Formula & Space group & experimental value & Functional & Result \\
\hline
orthorhombic Ca$_{2}$AgAuCu$_{2}$Si$_{4}$ & C222 & - & HSE06 & v$_{L}$ (polycrystal) 5.146 km/s; S-wave velocity of the polycrystalline material 2.857 km/s; θ$_{D}$ from elastic constants 363.3 K \\
monoclinic neodymium oxide (Nd$_{2}$O$_{3}$) & C2/m & Nd2O3 (P-3m1): band gap = 4.7 eV & r2SCAN & calculated electronic band gap 1.98 eV \\